Computed values

With PBE, we obtain for ordered Sc0.5In0.5N in C2/m, no. 12 (remark: doubtful) an average electron effective mass of 0.18 m0.
With PBEsol, we obtain for Pb2MnVO6 in Pmm2, no. 25 a crystallographic density Dx of 8.615 g/cc, an average nearest-neighbor distance ⟨dNN⟩ of 1.975 angstrom, a unit-cell edge length a of 3.819 angstrom, a b-axis length of 7.615 angstrom, a length of lattice vector c of 4.085 angstrom and an average of the 5 shortest interatomic distances from the Mn site of 1.943 angstrom.
With PBEsol, we obtain for Ag3Ni3Sn2 in Pm, no. 6 a formation energy of -0.01 eV atom⁻¹.
Calculations on ordered Ga0.2Al0.8As in Cm, no. 8 (-1% uniaxial strain along [001]) with PBE0@PBE yield a calculated band gap Eg of 2.59 eV.
With PBE, we obtain for AuAg3In3Ga in Amm2, no. 38 (-1% biaxial strain in the (010) plane) a unit-cell edge length a of 5.174 angstrom, a b-axis length of 6.356 angstrom, a length of lattice vector c of 9.923 angstrom, a crystallographic density Dx of 9.512 g/cc, an average nearest-neighbor distance ⟨dNN⟩ of 2.914 angstrom and a shortest center-to-vertex distance in the Au coordination polyhedron of 2.929 angstrom.
Calculations on TiNb2MoN4 in P3m1, no. 156 with r2SCAN yield a DOS near EF (about ±0.2 eV) of 0.371 states/eV per atom.
With WC, we obtain for Heusler Ni2CuSn a DOS near EF (about ±0.2 eV) of 0.567 states/eV per atom and an average band velocity magnitude at EF of 6.013 10⁵ m/s.
With r2SCAN+SOC, we obtain for ZnCdHgSe3 in P3m1, no. 156 an average electron effective mass of 0.05 m0.